{"compound": "C16H12O5Zn", "space_group": "P2/c", "method": "r²SCAN+rVV10", "effective electron mass in the b direction [m₀]": 2.2, "electron effective mass in a direction tilted 15 degrees from the perpendicular to the ab plane [m₀]": 5.0, "electron effective mass at 15° from the a axis [m₀]": 7.7}
{"compound": "AgCuIn2Te4", "space_group": "I-4", "method": "r²SCAN+rVV10", "electron effective mass in the ab plane [m₀]": 0.064, "electron m* (∥ c) [m₀]": 0.070}
{"compound": "K2Na3TlCl6", "space_group": "C2/m", "method": "r²SCAN+rVV10", "effective electron mass in the b direction [m₀]": 0.62, "electron m* (∥ c) [m₀]": 0.72}
{"compound": "Nd(HSeO3)(SeO3)·2H2O", "space_group": "P2_12_12_1", "method": "r²SCAN+rVV10", "electron m* (∥ c) [m₀]": 3.0, "effective electron mass in the b direction [m₀]": 3.2, "electron mass parallel to the a-axis [m₀]": 4.4}
{"compound": "CrBON", "space_group": "Pmc2_1", "method": "DFT-r2SCAN", "electron mass parallel to the a-axis [m₀]": 1.6, "electron m* (∥ c) [m₀]": 8.2, "effective electron mass in the b direction [m₀]": 10}
{"compound": "K2Mg3SiAs4", "space_group": "C222", "method": "r²SCAN+rVV10", "electron mass parallel to the a-axis [m₀]": 0.34, "electron m* (∥ c) [m₀]": 0.34, "effective electron mass in the b direction [m₀]": 1.7}
{"compound": "Li2LaAlO4", "space_group": "I-42m", "method": "DFT-r2SCAN", "electron effective mass in the ab plane [m₀]": 1.4, "electron m* (∥ c) [m₀]": 1.1}
{"compound": "Mg14FeCrO16", "space_group": "Pmmm", "method": "r²SCAN+U", "electron mass parallel to the a-axis [m₀]": 1.2, "effective electron mass in the b direction [m₀]": 39, "electron m* (∥ c) [m₀]": 39}
{"compound": "RbK3Zn2Sn2", "space_group": "Pm", "method": "DFT-r2SCAN", "effective electron mass in the b direction [m₀]": 0.55, "electron effective mass m_e* at 10° to [10−1] [m₀]": 0.77, "electron effective mass m_e* at 12° to [101] [m₀]": 1.9}
{"compound": "ZnVSF5", "space_group": "P-1", "method": "r²SCAN+U", "effective electron mass m*_e (∥ [110]) [m₀]": 2.5}
{"compound": "Li2NiMnTi2O8", "space_group": "C2/m", "method": "r²SCAN+U", "electron effective mass m_e* at 2° to [10−1] [m₀]": 1.1, "effective electron mass in the b direction [m₀]": 2.9, "electron effective mass in a direction tilted 22 degrees from the perpendicular to the ab plane [m₀]": 3.4}
{"compound": "Li2PbTiCl8", "space_group": "P-1", "method": "r²SCAN+rVV10", "electron m* (∥ c) [m₀]": 0.75}
{"compound": "CaPbO3 (calcium metaplumbate)", "space_group": "Pnma", "method": "DFT-r2SCAN", "electron mass parallel to the a-axis [m₀]": 0.45, "effective electron mass in the b direction [m₀]": 0.47, "electron m* (∥ c) [m₀]": 0.57}
{"compound": "Rb2NaVS4", "space_group": "Fddd", "method": "r²SCAN+rVV10", "electron mass parallel to the a-axis [m₀]": 1.4, "electron m* (∥ c) [m₀]": 3.0, "effective electron mass in the b direction [m₀]": 6.9}
{"compound": "Ba2Hf7O16", "space_group": "R-3", "method": "DFT-r2SCAN", "electron effective mass in the ab plane [m₀]": 1.1}
{"compound": "C6H14Mn2N2O10P2", "space_group": "P21/c", "method": "r²SCAN+rVV10", "electron mass parallel to the a-axis [m₀]": 3.9}